| Compound | Symmetry | System | Theory | Remark | Isotropic ²⁷Al hyperfine coupling a [MHz] | Axial ²⁷Al hyperfine coupling b (A∥ = a + 2b) [MHz] |
|---|---|---|---|---|---|---|
| wurtzite AlN | - | vanadium atom occupying an aluminum lattice site, charge -1, spin 3/2, about C1 symmetry, nucleus: Al with 4 N at 1.84 to 1.90 Å, 3.13 Å from the atom with the most spin | r2SCAN on HSE06 geometries | the isotropic part lacks core polarization | 8.47 | 0.64 |
| alpha-Al₂O₃ | R3̄c, #167 | carbon atom occupying an oxygen lattice site paired with a germanium atom occupying an aluminum lattice site, charge +1, spin 1, about C1 symmetry, nucleus: Al with 5 O at 1.79 to 1.99 Å and 1 C at 2.19 Å, 2.19 Å from the atom with the most spin | PBEsol on HSE06 geometries | the isotropic part lacks core polarization | 23.8 | 5.40 |